First-principles data

crystal & symmetry & case & functional & remark & formation energy [eV atom⁻¹] \\
\hline
K3AuSi3Ge & Pmn21 & - & optB88-vdW & doubtful: it includes the strain energy of another functional's geometry & -0.2 \\
Al$_3$GaP$_4$ & P$\bar{4}$3m & - & revPBE & - & -0.6 \\
HfNbS$_4$ & P2/m & - & optB88-vdW & doubtful: it includes the strain energy of another functional's geometry & -1.5 \\
BaCaSr$_2$Zr$_4$O$_{12}$ & Imm2 & - & BLYP & doubtful: it includes the strain energy of another functional's geometry & -3.4 \\
ScHfZr$_2$N & Cmc2$_1$ & - & PET-OMat-S (machine-learned potential) & - & -0.7 \\
α-PbO & - & 2D slab, 1 layer & r2SCAN meta-GGA & doubtful: it includes the strain energy of another functional's geometry & -1.2 \\
CsRbLiInCl6 & R3m & - & r2SCAN meta-GGA & - & -1.9 \\
Cd$_2$Ag$_2$AsPO$_8$ & Amm2 & - & DFT-LDA & - & -1.4 \\